Simulation summary

monoclinic Au3Ba6Sb2As (#15) / DFT (PBEsol) / formation energy -0.9 eV/atom
hexagonal SnInTa4C2 (#187) / DFT (PBEsol) / formation energy -0.4 eV/atom
Y2MnPt4As3 (P-4m2) / SevenNet-l3i5 (machine-learned potential) / formation energy -0.8 eV/atom
tetragonal AgCu2 (#139) / RPA@PBEsol (remark: doubtful: it includes the strain energy of another functional's geometry) / formation energy 0.1 eV/atom
TaNb3Co2Si4 (C2) / DFT (PBEsol) / formation energy -0.8 eV/atom
ScTiCu4In2 (I4mm) / optPBE-vdW (remark: doubtful: it includes the strain energy of another functional's geometry) / formation energy -0.1 eV/atom
cubic BiScPb2O6 (#225) / hybrid DFT (HSE06) / formation energy -1.6 eV/atom
orthorhombic La2Ba2S5 (#46) / DFT (PBEsol) / formation energy -2.0 eV/atom
monoclinic ordered In0.5Ga0.5Al4As2Bi3 (#6) / TPSS (remark: doubtful: it includes the strain energy of another functional's geometry) / formation energy 0.0 eV/atom
HfPtSe2Te2 (P3m1) / DFT (LDA) (remark: doubtful: it includes the strain energy of another functional's geometry) / formation energy -0.7 eV/atom
orthorhombic Ta3ScO9 (#62) / DFT (PBEsol) / formation energy -3.0 eV/atom
tetragonal Al3FeRu4 (#123) / MACE-MPA-0 (machine-learned potential) / formation energy -0.5 eV/atom